tetragonal Gd2Hf2O5S2 (I4/mmm, #139) was studied in r2SCAN, where its ΔHf equals -3.38 eV atom⁻¹. Within r²SCAN+rVV10, monoclinic manganese platinum selenide MnPtSe4 (C2/m, #12) (300 K) is found to have a median phonon group velocity (heat-carrying modes, κ_max direction) of 1.8 km s⁻¹ and a median relaxation time τ of the heat carriers in the direction of maximum thermal conductivity of 21 ps. trigonal lanthanum magnesium antimonide LaMg2Sb2 (P-3m1, #164) was studied in r2SCAN, where its plasma frequency along the a axis equals 3.9 eV and its plasma energy along the c axis equals 0.98 eV. Within r2SCAN, orthorhombic Sn(PO4)F (Pnma, #62) is found to have a calculated smallest valence-to-conduction band separation at the same k-point of 3.81 eV and a calculated E_gap with SO coupling of 3.79 eV. Ca3GaN3 (P63/m) was studied in r2SCAN, where its high-frequency dielectric constant equals 5.83, its ε0 − ε∞ equals 7.74, its real part of the refractive index equals 2.41, its refractive index anisotropy (Δn) equals 0.334, its normal-incidence reflectance below the band gap equals 0.172 and its αel equals 16.5 Å³ per formula unit. Within r2SCAN, G-phase Zr6Co7Al16 is found to have a one-dimensional rms displacement of Zr atoms at 298 K of 0.067 Å, a one-dimensional rms displacement of Co atoms at 298 K of 0.068 Å and a one-dimensional rms displacement of Al atoms at 298 K of 0.069 Å. trigonal BiGaTeO6 (P312, #149) was studied in r2SCAN, where its electron–LO-phonon coupling constant αe equals 2.04, its Eb (electron polaron) equals 117 meV, its electron polaron effective mass equals 0.76 m_e, its dimensionless Fröhlich hole–phonon coupling constant equals 2.29, its binding energy of the hole polaron equals 131 meV and its h⁺ polaron eff. mass equals 1.0 m_e. Within r2SCAN, B 1s core electrons in α-B2O3 (reference: ZrB2, in space group 191) is found to have an EB measured from E_VBM of 189.32 eV, a BE shift of 1.42 eV, a core-level shift in the initial-state approximation of -1.88 eV and a final-state relaxation component of ΔBE of 3.29 eV.